{"compound": "TaSnInO6(01-11) slab", "space_group": "P321, trigonal", "method": "r²SCAN", "surface energy [J/m²]": 1.3}